We ran r²SCAN on an In atom (bonded to 6 O; 2.71 Å from the defect) at interstitial H (charge +1; as a hydroxyl; nearest metals Zn at 2.4 Å, Zn at 2.4 Å, In at 2.7 Å, In at 2.7 Å and In at 2.7 Å) in amorphous InGaZnO4 of low density (5.24 g/cm³) (remark: such values missed their lab check, which had only other elements; a learned potential made the glass) and found that its ¹¹⁵In quadrupolar coupling constant C_Q is -109 MHz and its asymmetry parameter η of the electric field gradient tensor is 0.77.

We ran r²SCAN+rVV10 on the band of the Si-O stretch of OH bonded to Si (mixed with the motion of the slab's own bonds; one mode per cell) at the reacting site after the step O-H* + SiMe3Cl → O-SiMe2Cl* + CH4 on Q³ α-cristobalite SiO2(101) surface (4.9 SiOH nm⁻²) (cell area 1.6 nm²) (remark: such values missed their lab check in r2SCAN+rVV10; the product may have lower forms) and found that its harmonic normal-mode frequency is 969 cm-1 and its harmonic band position after H → D exchange is 944 cm-1.